Simulation summary

At the r²SCAN level, cobalt indium sulfide (Co3In2S2) (space group R-3m) (remark: without LO-TO splitting) shows an ω_max(Γ) of 403 cm⁻¹.